- MgHgSn2As3P [P1, #1], +2.25% biaxial strain in the (001) plane: PET-OMat-S (machine-learned potential) lowest zone-center optical phonon frequency (negative if imaginary) 38.67 cm^-1
- NbNi2Si2 [I4/mmm, #139]: AM05 lowest zone-center optical phonon frequency (negative if imaginary) 166.3 cm^-1
- TaPd2Ni [P4/mmm, #123], -1.2% biaxial strain in the (001) plane: HSE06 hybrid DFT lowest zone-center optical phonon frequency (negative if imaginary) 104.4 cm^-1
- Al2B4N3P3 [C222, #21]: r2SCAN meta-GGA lowest zone-center optical phonon frequency (negative if imaginary) 188.4 cm^-1, average lattice thermal conductivity at 300 K 31.27 W m⁻¹ K⁻¹, orientation-averaged phonon thermal conductivity at 300 K for isotopically pure material 31.57 W m⁻¹ K⁻¹
- BaIrCuZn [R3m, #160]: HSE06 hybrid DFT lowest zone-center optical phonon frequency (negative if imaginary) 46.14 cm^-1
- HfIr3 [Pm-3m]: optB88-vdW lowest zone-center optical phonon frequency (negative if imaginary) 126.2 cm^-1
- Cs3AgTe [P63/m]: SevenNet-0 (machine-learned potential) lowest zone-center optical phonon frequency (negative if imaginary) 21.71 cm^-1
- chalcopyrite AgAlSe2, -1% uniaxial strain along [001]: r2SCAN meta-GGA lowest zone-center optical phonon frequency (negative if imaginary) 27.07 cm^-1, mean high-frequency relative permittivity 6.100, static refractive index n(0) averaged over directions 2.470 [experiment: unstrained AgAlSe2 (chalcopyrite, I-42d): refractive index 2.47]
- RbKSb2S4 [C2, #5]: HSE06 hybrid DFT lowest zone-center optical phonon frequency (negative if imaginary) 41.97 cm^-1
- Cd2Ni3Si [R-3m, #166]: DFT-LDA lowest zone-center optical phonon frequency (negative if imaginary) 111.5 cm^-1
- In2TaNbO8 [P2], +0.75% biaxial strain in the (010) plane: DFT (PBEsol) lowest zone-center optical phonon frequency (negative if imaginary) 109.8 cm^-1, mean high-frequency relative permittivity 5.171, static refractive index n(0) averaged over directions 2.274
- CdBiO2Cl [P21/m, #11]: r2SCAN meta-GGA lowest zone-center optical phonon frequency (negative if imaginary) 67.67 cm^-1, mean high-frequency relative permittivity 4.382, static refractive index n(0) averaged over directions 2.093
- NbWRhCu [Pmm2, #25]: DFT (PBEsol) lowest zone-center optical phonon frequency (negative if imaginary) 72.53 cm^-1
- Ag2TlPO4 [I-42m]: AM05 lowest zone-center optical phonon frequency (negative if imaginary) -29.57 cm^-1
- Ca4Bi2O [I4/mmm], +4.5% shear strain between [100] and [001]: DFT (PBEsol) lowest zone-center optical phonon frequency (negative if imaginary) 59.65 cm^-1
- TiTaCr4 [F-43m, #216], +2% biaxial strain in the (110) plane: DFT (PBEsol) lowest zone-center optical phonon frequency (negative if imaginary) 167.2 cm^-1
- CaGe [Cmcm, #63], on the lattice of CaSn: PET-OMAD-S (machine-learned potential) lowest zone-center optical phonon frequency (negative if imaginary) 72.85 cm^-1
- NbVCo2Sb2 [P-4m2, #115]: DFT (PBEsol) lowest zone-center optical phonon frequency (negative if imaginary) 97.67 cm^-1
- MgZrO3 [R-3c, #167]: DFT (PBEsol) lowest zone-center optical phonon frequency (negative if imaginary) -198.9 cm^-1
- MnGa2S4 [I-4, #82], +3% biaxial strain in the (001) plane, other dimensions held: HSE06 hybrid DFT lowest zone-center optical phonon frequency (negative if imaginary) 106.0 cm^-1
- Lu6TeO12 [R-3, #148], on the lattice of Y6TeO12: SevenNet-l3i5 (machine-learned potential) lowest zone-center optical phonon frequency (negative if imaginary) 73.30 cm^-1
- MgMoO4 [I41/a, #88]: PET-MAD-S 1.6 (machine-learned potential) lowest zone-center optical phonon frequency (negative if imaginary) 90.30 cm^-1
- HgCd2STe2 [C2, #5]: DFT-LDA lowest zone-center optical phonon frequency (negative if imaginary) 30.99 cm^-1
- Sc2S2Se [Immm, #71]: DFT (PBEsol) lowest zone-center optical phonon frequency (negative if imaginary) 69.56 cm^-1, mean high-frequency relative permittivity 9.290, static refractive index n(0) averaged over directions 3.048